cristobalite-type BPO4 (at 8 GPa) was studied in PET-OMAD-S (machine-learned potential), where its arithmetic mean of the Voigt and Reuss shear moduli equals 67.69 GPa, its Hill-averaged Young's modulus equals 161.6 GPa, its elastic constant C11 equals 176.1 GPa, its elastic constant C12 equals -10.89 GPa, its elastic constant C13 equals 78.91 GPa and its elastic constant C33 equals 194.9 GPa.
PdAg (space group Fd-3m) was studied in EAM (force field), where its energy per atom referenced to the CuPt-type structure equals 0.340 meV per atom.